{"formula": "surface step Al(CH3)2Cl(ads) → Al(CH3)Cl(ads) + CH3(ads) on Al/Ir-terminated IrAl(110) with a preadsorbed CH3 coverage of 7.8 nm⁻²", "case": "slab cell with a surface area of 1.02 nm²", "xc": "harmonic transition-state theory on RPBE//rev-vdW-DF2", "remark": "the barrier may be too high, as the path starts above the reactants' lowest state; a structure isn't fully relaxed; may be too fast, as any rise to the separated fragments isn't counted", "log10 of the reactive uptake coefficient at 300 °C, excluding site blocking by the layer": -37.0}
{"formula": "the reaction Ru(C6H6)(chd)* → Ru(chd)* + C6H6* on Ru(10-15) precovered with 5.9 CO per nm²", "case": "1.69 nm² cell, chd: 1,3-cyclohexadiene", "xc": "harmonic transition-state theory on rev-vdW-DF2", "remark": "this method missed its lab check on clean surfaces' barriers; the barrier may be too high, as the path starts above the reactants' lowest state; any barrier to entering the layer is left out; may be too fast, as any rise to the separated fragments isn't counted", "log10 of the reactive uptake coefficient at 300 °C, excluding site blocking by the layer": 0.0}
{"formula": "Ir(CH2CHCH2)3* dissociation to Ir(CH2CHCH2)2* + CH2CHCH2* on CH2CHCH2-precovered Ir(111) (3.1 CH2CHCH2 nm⁻²)", "case": "slab cell with a surface area of 1.61 nm²", "xc": "harmonic transition-state theory on RPBE//rev-vdW-DF2", "remark": "any barrier to entering the layer is left out; may be too fast, as any rise to the separated fragments isn't counted", "log10 of the reactive uptake coefficient at 300 °C, excluding site blocking by the layer": -24.5}
{"formula": "reaction AlH3(N(CH3)3)* → AlH3* + N(CH3)3* on Mo(110) precovered with 2.3 acac per nm²", "case": "1.75 nm² cell, acac: acetylacetonate", "xc": "harmonic transition-state theory on r²SCAN+rVV10//rev-vdW-DF2", "remark": "the same calculation in rev-vdW-DF2 missed its lab check on clean surfaces' barriers; the layer has a lower arrangement that the search missed; only an estimate, as no saddle converged; may be too fast, as any rise to the separated fragments isn't counted", "log10 of the reactive uptake coefficient at 300 °C, excluding site blocking by the layer": 0.0}
{"formula": "Ta(CH3)3Cl2* → Ta(CH3)2Cl2* + CH3* on Ta-precovered, Al-terminated Al3Ta(110) (17.9 Ta/nm²)", "case": "slab cell with a surface area of 1.4 nm²", "xc": "harmonic transition-state theory on RPBE//rev-vdW-DF2", "remark": "may be too fast, as any rise to the separated fragments isn't counted; DFT didn't follow the whole path; further bonds break past the saddle", "log10 of the reaction probability per gas-surface collision at 300 °C": 0.0}
{"formula": "decomposition of NiCl2* to NiCl* + Cl* on the Al/Ni termination of NiAl(110) in the presence of preadsorbed aluminum (12.8 atoms/nm²)", "case": "slab cell with a surface area of 0.94 nm²", "xc": "harmonic transition-state theory on optB88-vdW//rev-vdW-DF2", "remark": "the same calculation in rev-vdW-DF2 missed its lab check on clean surfaces' barriers", "log10 of the reaction probability per gas-surface collision at 300 °C": 0.0}
{"formula": "elementary step SiH4* → SiH3* + H* on the Si termination of tetragonal WSi2(112) at 14.5 nm⁻² O precoverage", "case": "slab cell with a surface area of 1.24 nm²", "xc": "harmonic transition-state theory on optB88-vdW//rev-vdW-DF2", "remark": "the same calculation in rev-vdW-DF2 missed its lab check on clean surfaces' barriers; the layer has a lower arrangement that the search missed; the barrier may be too high, as the path starts above the reactants' lowest state; the surface itself rearranges; the layer rearranges into a higher form than its reference, and a lower one may exist; may include a further rebuilding of the surface", "log10 of the reactive uptake coefficient at 300 °C, excluding site blocking by the layer": -20.3}
{"formula": "reaction HF* → F* + H* on Si-terminated IrSi(011) (axes b < a < c) precovered with 10.2 F per nm²", "case": "slab cell with a surface area of 1.57 nm²", "xc": "harmonic transition-state theory on rev-vdW-DF2", "remark": "this method missed its lab check on clean surfaces' barriers; the layer has a lower arrangement that the search missed; the surface itself rearranges; counts from the reactant's rearranged layer; the search may have missed a lower arrangement of the layer; may include a further rebuilding of the surface", "log10 of the reactive uptake coefficient at 300 °C, excluding site blocking by the layer": -6.5}
{"formula": "HCOOH* decomposition to HCOO* and H* on the (211) face of rhodium carrying 1.7 acetylacetonate groups per square nanometer", "case": "1.78 nm² cell, acac: acetylacetonate", "xc": "harmonic transition-state theory on rev-vdW-DF2", "remark": "this method missed its lab check on clean surfaces' barriers; any barrier to entering the layer is left out", "log10 of the reactive uptake coefficient at 300 °C, excluding site blocking by the layer": 0.0}
{"formula": "elementary step SiH3Cl* → SiH3* + Cl* on the Si termination of TaSi2(10-12) at 7.9 nm⁻² Br precoverage", "case": "slab cell with a surface area of 1.53 nm²", "xc": "harmonic transition-state theory on rev-vdW-DF2", "remark": "this method missed its lab check on clean surfaces' barriers; the layer has a lower arrangement that the search missed; the surface itself rearranges; the layer rearranges into a higher form than its reference, and a lower one may exist; may include a further rebuilding of the surface", "log10 of the reactive uptake coefficient at 300 °C, excluding site blocking by the layer": -18.3}
{"formula": "the reaction Cu(hfac)2* → Cu(hfac)* + hfac* on Al-terminated θ-CuAl2(001) precovered with 21.9 Cu per nm²", "case": "1.83 nm² cell, hfac: hexafluoroacetylacetonate", "xc": "harmonic transition-state theory on rev-vdW-DF2", "remark": "this method missed its lab check on clean surfaces' barriers; the surface itself rearranges; counts from the reactant's rearranged layer; the layer is metastable; only an estimate, as no saddle converged; may be too fast, as any rise to the separated fragments isn't counted", "log10 of the reaction probability per gas-surface collision at 300 °C": 0.0}
{"formula": "the reaction SiH3N(CH3)2* → SiH2N(CH3)2* + H* on Ni/Si-terminated NiSi(111) precovered with 2.6 PF3 per nm²", "case": "1.16 nm² cell", "xc": "harmonic transition-state theory on optB88-vdW//rev-vdW-DF2", "remark": "the same calculation in rev-vdW-DF2 missed its lab check on clean surfaces' barriers; the saddle has no imaginary mode on a rigid slab; the layer rearranges into a higher form than its reference, and a lower one may exist; may be too fast, as any rise to the separated fragments isn't counted", "log10 of the reactive uptake coefficient at 300 °C, excluding site blocking by the layer": -0.6}